Zn2Cd4Se3Te3 (space group No. 156), substitutional Hg impurity at the Cd site (site 4 of 4), substituted fraction x = 1/12 | HSE06 | calculated max. energy gap near EF 1.029 eV | calculated energy gap between occupied and unoccupied states 1.029 eV
B7P4AsSb2 (space group No. 8), neutral P vacancy (site 2 of 4), 28-atom supercell | HSE06 (remark: doubtful: the cell, or its vacuum, may be too small for this result) | calculated max. energy gap near EF 0.400 eV
GaInScN3 (space group No. 5), neutral Sc-on-In antisite (site 1 of 2), 36-atom supercell | r2SCAN+rVV10+SOC | calculated max. energy gap near EF 2.334 eV | calculated energy gap between occupied and unoccupied states 2.334 eV
ZrLa2SrO6 (space group No. 146), substitutional N impurity at the O site (next to 1 Zr), x_N = 4.17% | r2SCAN+D3(BJ)-ATM | calculated max. energy gap near EF 2.868 eV | calculated energy gap between occupied and unoccupied states 1.201 eV